DFT results

Q: What does r²SCAN give for NbPd<sub>3</sub>Zn<sub>2</sub> (110) (space group P4/mmm, no. 123) (6.0 Å film)?
A: The density of states N(E) averaged over approximately E<sub>F</sub> ± 0.2 eV is 0.537 states/eV per atom.

Task: estimate the GGA-PBEsol result for MnGaSi (space group I4/mmm, no. 139).
Answer: formation enthalpy -0.32 eV atom⁻¹

Q: What does HSE06 give for the (110) surface of RhNi4 (space group I4/m) (11.9 Å film) (remark: doubtful: it includes the strain energy of another functional's geometry)?
A: The surface energy σ is 1.57 J m-2.

Q: What does SevenNet-0 (machine-learned potential) give for Ti<sub>2</sub>Pt<sub>2</sub>S<sub>5</sub>O<sub>3</sub> (space group Cm, no. 8)?
A: The frequency of the highest optical mode at Γ in the computed cell is 851.2 cm⁻¹.

Task: estimate the r²SCAN+D3(BJ)-ATM result for Sc4PdZnGa2 (space group R-3m, No. 166).
Answer: density of states N(E) averaged over approximately E<sub>F</sub> ± 0.2 eV 0.474 states/eV per atom

Task: estimate the r²SCAN result for NbVNi<sub>12</sub>In<sub>2</sub> (space group I4/mmm, no. 139).
Answer: formation enthalpy -0.18 eV atom⁻¹

Task: estimate the BLYP result for a Bi-on-Ta substitution in B1 TaC (1 in 27).
Answer: density of states N(E) averaged over approximately E<sub>F</sub> ± 0.4 eV 0.283 states/eV per atom

Q: What does GGA-PBEsol give for a neutral N self-interstitial in BaBe<sub>2</sub>N<sub>2</sub> (space group I4/mcm, no. 140) (30-atom cell)?
A: The total spin magnetic moment of the cell is 1 Bohr magnetons and the maximum local spin moment is 0.266 Bohr magnetons.

Q: What does r²SCAN give for a (0001) slab of Y<sub>3</sub>Co<sub>2</sub> (about 12 Å thick)?
A: The calculated E<sub>gap</sub> is 0.00 eV.

Task: estimate the r²SCAN result for a W-on-Sc substitution (12-fold site) in Sc<sub>4</sub>O (space group Pm-3m, no. 221) (1 in 32).
Answer: substitutional energy 0.12 eV

Q: What does HISS give for a (001) slab of FeCoNi (about 11 Å thick (on the ordered crystal's own axes))?
A: The net magnetization is 1.91 μ_B/atom.

Q: What does GGA-PBEsol give for a neutral Zr-on-In antisite defect in Y<sub>3</sub>In<sub>3</sub>ZrTe<sub>8</sub> (space group R-3m, no. 166) (30-atom cell) (remark: doubtful: the moment doesn't fit the electron count, so bands are partly filled on this k-mesh)?
A: The total spin magnetic moment of the cell is 0.710 Bohr magnetons and the maximum local spin moment is 0.412 Bohr magnetons.

Task: estimate the r²SCAN result for a neutral Hf vacancy (13-fold site) in Hf5Bi4 (space group I4/m) (27-atom cell).
Answer: mean outward NN displacement Δr around the defect -0.037 angstrom and maximum host-atom displacement Δr<sub>max</sub> 0.246 angstrom

Task: estimate the SCAN+rVV10 result for the (100) surface of Ni3Ge (space group I4/mmm) (9.0 Å film) (remark: doubtful: it includes the strain energy of another functional's geometry).
Answer: surface energy σ 2.36 J m-2

Q: What does HSE06 give for BaIn<sub>4</sub>Ga<sub>3</sub> (space group P4/mmm, no. 123)?
A: The density of states N(E) averaged over approximately E<sub>F</sub> ± 0.4 eV is 0.289 states/eV per atom.

Task: estimate the PET-OMat-S (machine-learned potential) result for Mg3CuAl3Ge2 (space group P-62m).
Answer: incompressibility 69 GPa

Q: What does HSE06+D3 give for a 2D slab of BSe (space group P-3m1, no. 164) (1 layer) (remark: doubtful)?
A: The conduction-band effective mass is 0.29 m0.

Task: estimate the HISS result for a neutral Pt vacancy defect (site 3 of 3) in La<sub>2</sub>ScPt<sub>4</sub>Ga<sub>3</sub> (space group P-4m2, no. 115) (30-atom cell).
Answer: density of states N(E) averaged over approximately E<sub>F</sub> ± 0.4 eV 0.525 states/eV per atom

Q: What does r²SCAN give for In<sub>4</sub>GaTe<sub>3</sub>Se<sub>2</sub> (space group C2/m, no. 12)?
A: The density of states N(E) averaged over approximately E<sub>F</sub> ± 0.4 eV is 0.428 states/eV per atom.

Task: estimate the HISS result for the (100) surface of Ba2TaAs3 (space group Cmcm) (19.2 Å film) (remark: doubtful: it includes the strain energy of another functional's geometry).
Answer: surface energy σ 0.59 J m-2

Task: estimate the PET-OMat-S (machine-learned potential) result for a 2D slab of ZrVSe<sub>4</sub> (space group P2/m, no. 10) (1 layer) (remark: doubtful: it includes the strain energy of another functional's geometry).
Answer: formation enthalpy -0.96 eV atom⁻¹

Q: What does optB88-vdW give for NbW<sub>6</sub> (space group C2/m, no. 12)?
A: The density of states N(E) averaged over approximately E<sub>F</sub> ± 0.4 eV is 0.434 states/eV per atom.

Task: estimate the GGA-PBEsol result for Cd<sub>4</sub>ZnHg<sub>3</sub>Se<sub>4</sub>Te<sub>4</sub> (space group Cm, no. 8).
Answer: formation enthalpy -0.32 eV atom⁻¹

Q: What does MS0 give for ZrCu<sub>3</sub> (0001) (space group P6<sub>3</sub>/mmc, no. 194) (10.4 Å film)?
A: The E<sub>vac</sub> − E<sub>F</sub> is 4.19 eV.